Computed values

francium astatide (FrAt) (Pm-3m), (110) facet, 9.9 Å slab by PBEsol => surface energy 0.1 J/m2
NiAs-type titanium(II) sulfide, Ta_Ti, 1 out of 18 by HSE06 => density of states within about 0.4 eV of the Fermi level 0.420 states/eV per atom
Cs2Tl3I4Br (C2/m) by optB88-vdW => computed band gap 2.8 eV
InGa2B2Sb5 (R3m), (11-20) facet, 6.1 Å slab by r2SCAN => work function 4.2 eV